Calculated properties

When the (100) surface of TiTaSi2 (#71) (3.6 Å thick film) is calculated with PBE, the surface energy is 2.0 J/m2.
We ran r2SCAN on a neutral O-site vacancy (next to 1 Zr) in ordered PbZr0.5Ti0.5O3 (#107) (30-atom supercell, referenced to the pure elements) (remark: doubtful: it includes the strain energy of another functional's geometry) and found that its defect formation energy is 5.6 eV.
We ran PBEsol on a neutral Ca-site vacancy in cubic CaF2 (supercell size: 24 atoms) and found that its mean outward shift of the defect site's first shell of neighbours is 0.150 Å and its largest shift of a host atom is 0.150 Å.
We ran PBEsol on a (0001) film of Si3N4 (approximately 7 Å thick, with P on the outermost N sites) and found that its ionization energy is 5.8 eV.
When substitutional Si on the Al site (site 2 of 2) in ordered Sc0.25Ga0.25Al0.5N (#6) (1 of 8 replaced) is calculated with PBEsol, the calculated widest gap near the Fermi level is 2.552 eV and the calculated gap between filled and empty levels is 0.000 eV.
We ran PBE on the (11-20) surface of ordered In0.5Ga0.5P0.5As0.5 (#160) (6.2 Å thick film) and found that its surface energy is 0.6 J/m2.
When YIn2N3 (#71) is calculated with vdW-DF-C09, the energy of formation is -0.8 eV/atom.
We ran optB88-vdW on CsSnICl2 (#123) and found that its volume is 40 Å³/atom.
When a sheet of FeGa2S4 (#164) (number of layers: 2) is calculated with LDA (VWN), the density of states within about 0.2 eV of the Fermi level is 0.657 states/eV per atom, the spin polarisation near the Fermi level is -43.79 % and the largest spin moment on one atom is 3.170 μB.
We ran PBEsol on NiAuSn6Bi2 (#5) and found that its energy of formation is -0.1 eV/atom.
We ran rSCAN on substitutional Ir on the Co site in CoP3 skutterudite (1 of 8 replaced) (remark: doubtful) and found that its density of states within about 0.4 eV of the Fermi level is 0.036 states/eV per atom.
We ran RPBE on the (100) surface of LaIrSi3 (#107) (6.4 Å thick film) (remark: doubtful: it includes the strain energy of another functional's geometry) and found that its surface energy is 1.1 J/m2.
We ran PBE+D3(BJ) on a sheet of ZrTiTe4 (P2/m) (2 layers) and found that its cleavage energy is 0.6 J/m2.
We ran HSE06@PBE on GeSiO4 (Cmmm) and found that its calculated widest gap near the Fermi level is 4.648 eV and its calculated gap between filled and empty levels is 4.648 eV.
We ran PBEsol on substitutional Pb on the Li site in LiHS (#40) (1 of 16 replaced) and found that its substitution energy is 3.5 eV.
Experimentally, bulk AlP (zincblende, F-43m) has a smallest direct gap of 3.63 eV (4 K, optical). When the (0001) surface of AlP (R-3m) (6.6 Å film) is calculated with HSE06, the calculated smallest direct gap is 3.210 eV.
We ran SCAN on the (100) surface of Cu3In2AlO6 (#12) (21.1 Å thick film) and found that its ionization energy is 5.9 eV.
We ran PET-OMat-S (machine-learned potential) on ordered Hf0.25Zr0.25Ti0.5O2 (#119) and found that its volume is 12 Å³/atom.
We ran PBE on substitutional O on the N site (site 3 of 8) in ordered Ge0.5Si2.5N4 (#6) (1 of 16 replaced) and found that its substitution energy is 0.0 eV.
We ran PBE+D3(BJ) on substitutional Cl on the Se site (next to 3 Pt) in SnPt2Se6 (#12) (1 of 18 replaced) and found that its lattice constant a is 11.42 Å, its lattice constant b is 3.770 Å, its lattice constant c is 10.21 Å, its mean distance from the doped site to its 3 nearest neighbours is 2.595 Å and its change in volume per atom is -0.218 %.
When a neutral Si-site vacancy (site 2 of 4) in ordered Zr0.5Ti0.5Si2 (#38) (30-atom supercell, referenced to the pure elements) is calculated with PW91 (remark: doubtful: it includes the strain energy of another functional's geometry), the defect formation energy is 0.8 eV.
We ran PBE on the (100) surface of Ga2AlAs2Sb (Imm2) (6.3 Å film) and found that its ionization energy is 4.8 eV.
We ran r2SCAN on a neutral Pb vacancy in MgPbO2 (P4/nmm) (32-atom cell) (remark: doubtful: the moment doesn't fit the electron count, so bands are partly filled on this k-mesh) and found that its net spin moment of the cell is 1.175 μB and its largest spin moment on one atom is 0.101 μB.
When a neutral Au vacancy in KRbAu2 (Fm-3m) (32-atom cell, from the pure elements) is calculated with SevenNet-l3i5 (machine-learned potential), the defect formation energy is 0.2 eV.